Calculated properties

With PBEsol, we obtain for GaInO3 (R32, No. 155) a formation energy per atom of -1.8 eV/atom.
With r²SCAN, we obtain for LaYCo6Sn4 (P6/mmm, No. 191) (remark: doubtful: it includes the strain energy of another functional's geometry) a formation energy per atom of 0.0 eV/atom.
Calculations on Ruddlesden–Popper Na2La2Ti3O10 with r2SCAN+D3(BJ) yield a formation energy per atom of -3.3 eV/atom.
Calculations on CuZn2CdO4 (Pm, No. 6) with PBEsol yield a formation energy per atom of -1.1 eV/atom.
With PBEsol, we obtain for Co2Cu3Al3 (P-6m2, No. 187) (remark: doubtful: it includes the strain energy of another functional's geometry) a formation energy per atom of -0.1 eV/atom.
Calculations on TiSnO4 (C2, No. 5) with SevenNet-0 (machine-learned potential) yield a formation energy per atom of -2.2 eV/atom.
With MACE-MPA-0 (machine-learned potential), we obtain for FeCo2Pt (Pmm2, No. 25) a formation energy per atom of -0.1 eV/atom.
With r²SCAN, we obtain for rhombohedral perovskite LaAlO3 a formation energy per atom of -3.7 eV/atom. Measurements on it find a formation enthalpy of -1801.6 kJ/mol (perovskite, 298 K).